Formula & Space group & System & Functional & Result \\
\hline
hexagonal MoNbB$_4$ & No. 191 & point defect Hf$_\text{Nb}$, substituted fraction x = 1/4 & r²SCAN & mean density of states in a window of roughly ±0.4 eV centred on E$_F$ 0.349 states/eV per atom \\
tetragonal ordered RbCl$_{0.5}$Br$_{0.5}$ (110) & No. 123 & t$_{film}$ = 11.6 Å & PBE0@PBE & conduction band minimum below the vacuum level 0.94 eV \\
hexagonal NbSc (11-20) & No. 187 & t$_{film}$ = 9.2 Å & GGA-PBE & γ$_{surf}$ 1.27 J m-2 \\
Nb2WCN2 & Amm2 & Ta substituting for Nb (next to 2 C and 4 N), 1 in 10 & GGA-PBEsol & cell parameter a 2.849 Å; lattice parameter b 2.935 Å; cell length c 15.21 Å; average of the 6 shortest interatomic distances from the doping site 2.215 Å; per-atom volume change ΔV/V$_0$ -0.010 % \\